Computed values

When the reaction O-WF5* + H2 → O-WHF4* + HF (co-reactant's ligand exchange; following O-H* + WF6 → O-WF5* + HF; the grafted W is bonded to one O of the surface) on alpha-cristobalite SiO$_{2}$ (101) surface, single silanol coverage 4.9 /nm² (slab model with a 1.63 nm² lateral cell) is calculated with r²SCAN+rVV10, the R(H-F) in the transition-state geometry, new bond is 1.11 Å, the R(W-H) in the transition-state geometry, new bond is 1.85 Å, the TS bond length of the H–H bond that is cleaved is 1.04 Å, the R(W-F) in the transition-state geometry, bond broken is 2.29 Å and the lower bound on ν$_{imag}$ at the transition state is 419 cm-1.